formula; space group; method; result
hexagonal SrHfS₂; P6₃/mmc; r2SCAN; "density 6.59 g/cm³; energy above competing phases 238 meV/atom; cohesive energy 5.36 eV/atom"
Na-doped SnSe (10^19.65 cm⁻³) grown at 700 °C with an anion share of 1; -; VASP (PBEsol with hybrid band edges); "log10 of the holes per cm³ 19.87; log10 of the compensating charge per cm³ 16.1; supersaturation -0.310 eV"
tetragonal LaRh₂Ge₂ (001); I4/mmm; PET-MAD; "transition-state energy for splitting H2 by a learned potential, which relaxed the structures 0.67 eV; adsorption energy of whole H2 by a learned potential, which relaxed the structures -0.06 eV; energy of H2's fragments side by side by a learned potential, which relaxed the structures 0.41 eV"
orthorhombic BaGe; Cmcm; PBE; "density 5.20 g/cm³; energy above competing phases -34 meV/atom; cohesive energy 3.42 eV/atom; states at Fermi level 0.31 per eV per atom"